Computed values

Within DFT (r2SCAN), Y4Mg3Bi [R-3m] is found to have a spectral position of the reflectivity minimum of 480 nm and a reflectance at the local minimum of the reflection spectrum of 50 %.
Within r2SCAN+U, TlAgPuCl5 [C2/c] is found to have an absolute difference between majority- and minority-spin VBM energies of 0.76 eV and an absolute difference between majority- and minority-spin CBM energies of 1.56 eV.
Within r2SCAN+rVV10, InSn2Se4 [I-42d] is found to have an enthalpy of formation of -0.5 eV per atom.
Within DFT (r2SCAN), Tm4O4(BO3)Cl [P21/c] is found to have an average volume of thulium atoms by Bader partitioning of 12.5 Å³, an average volume of boron atoms by Bader partitioning of 1.5 Å³, an average volume of oxygen atoms by Bader partitioning of 13.6 Å³ and an average volume of chlorine atoms by Bader partitioning of 26.3 Å³.
PtAgAu [P3m1] was studied in DFT (r2SCAN), where its ε2 at 0.5 eV excluding the intraband (Drude) term equals 47, its ε2 at 0.75 eV excluding the intraband (Drude) term equals 54, its ε2 at 1 eV excluding the intraband (Drude) term equals 32, its ε2 at 1.25 eV excluding the intraband (Drude) term equals 19, its ε2 at 1.5 eV excluding the intraband (Drude) term equals 15 and its ε2 at 2 eV excluding the intraband (Drude) term equals 15.
LaScZn2Ga2 [P-3m1] was studied in DFT (r2SCAN), where its size of the Sc NMR quadrupolar coupling CQ equals 5.09 MHz, its highest Sc NQR frequency equals 1.09 MHz, its Zn-site Vzz equals 5.09 ×10²¹ V/m², its EFG asymmetry (Zn) equals 0.00, its size of the Zn NMR quadrupolar coupling CQ equals 15.0 MHz and its highest Zn NQR frequency equals 4.51 MHz.
Within DFT (r2SCAN), EuZnGeS4 [Fddd] is found to have a net spin moment of 0.5 μ_B/atom.
Rb2NaMgCl5 [Cmc21] was studied in r2SCAN+rVV10 shifted to the HSE06 gap, where its long-wavelength index of refraction equals 1.61, its high-frequency relative permittivity equals 2.58, its RI at 589 nm equals 1.63, its long-wavelength birefringence equals 0.011, its double refraction for 589 nm light equals 0.011 and its V-number equals 50.